At the DD-PBE0 on HSE06 geometries level, the (B_Ga–V_Ga) defect complex in gallium(III) arsenide (charge -1, spin 1, about Cs symmetry, nucleus: As with 4 Ga at 2.45 to 2.48 Å, 6.87 Å from the atom with the most spin, mean of 2 alike) (remark: the isotropic part lacks core polarization) shows a ⁷⁵As isotropic hyperfine coupling constant a_iso of 6.85 MHz and an axial component T of the As-75 hyperfine tensor (A∥ = a_iso + 2T) of 8.44 MHz.
According to r²SCAN on HSE06 geometries, the (As_N–Mn_Ga) defect complex in gallium(III) nitride (charge 0, spin 2, about C3v symmetry, nucleus: As with 3 Ga at 2.30 Å and 1 Mn at 2.31 Å, part of the defect, 2.31 Å from the atom with the most spin) (remark: the isotropic part lacks core polarization; in a test radical the isotropic part was over 25% off the all-electron value) has a ⁷⁵As isotropic hyperfine coupling constant a_iso of -42.7 MHz and an axial component T of the As-75 hyperfine tensor (A∥ = a_iso + 2T) of -16.5 MHz.
According to DD-PBE0 on HSE06 geometries, the (As_C–Be_C) defect complex in cubic diamond (carbon) (charge 0, spin 1/2, about C3v symmetry, nucleus: As with 3 C at 1.80 Å and 1 Be at 1.89 Å, part of the defect and with the most spin) (remark: the isotropic part lacks core polarization) has a ⁷⁵As isotropic hyperfine coupling constant a_iso of 1527 MHz and an axial component T of the As-75 hyperfine tensor (A∥ = a_iso + 2T) of 121 MHz.
At the HSE level, the (As_Ge–F_O) defect complex in rutile germania (charge +1, spin 1/2, about Cs symmetry, nucleus: As with 5 O at 1.78 to 1.94 Å, part of the defect and with the most spin) (remark: this charge is never the stable one; the isotropic part lacks core polarization; in a test radical the isotropic part was over 25% off the all-electron value) shows a ⁷⁵As isotropic hyperfine coupling constant a_iso of 6979 MHz and an axial component T of the As-75 hyperfine tensor (A∥ = a_iso + 2T) of 60.4 MHz.